Simulation summary

InGa3As4 (Pmm2) by PET-OMAD-S (machine-learned potential) → lowest zone-center optical phonon frequency (negative if imaginary) 49.90 cm⁻¹